First-principles data

## Cr3Ta4 (space group P6/mmm, #191)
rVV10 results
computed energy gap: 0.0 eV

## Mg2Zn2SeTe3 (space group R3m, #160), uniaxial strain ∥ [11-20]: +2%, transverse dimensions constant
GGA-PBEsol results
remark: without LO-TO splitting
ω_max(Γ): 281 1/cm

## HgSb2S4 (space group C2/m, #12)
HSE06 results
formation energy: -0.3 eV per atom

## V2Se3 (space group R-3c, #167)
r²SCAN results
remark: not the ground state; doubtful
density: 6.088 g/cm³
average nearest-neighbour interatomic distance: 2.473 Å
lattice parameter along the a axis: 6.182 Å
cell parameter along the c axis: 16.75 Å
⟨d⟩ from the V site to its 6 NNs: 2.504 Å

## Rh5Ti (space group Cmmm, #65), [001] axis strained uniaxially by -1%
HISS results
mean atomic volume: 14 A^3/atom

## LaGe2TaO8 (space group I-4m2, #119)
GGA-PBEsol results
computed E_g^dir: 3.087 eV

## AlIn2Sc2N5 (space group R-3m, #166)
r²SCAN results
lowest zone-centre optic mode frequency (negative when imaginary): 96.40 1/cm
lattice thermal conductivity (κ_xx + κ_yy + κ_zz)/3 at 300 K: 7.836 W/mK
in-plane (⊥ c) lattice thermal conductivity at 300 K: 8.650 W/mK
c-axis lattice thermal conductivity at 300 K: 6.207 W/mK
direction-averaged lattice contribution to the thermal conductivity at 300 K with every element isotopically pure: 7.843 W/mK

## AuCuTlRbI4 (space group C2, #5), [100] axis strained uniaxially by +0.5%
rev-vdW-DF2 results
mean atomic volume: 39 A^3/atom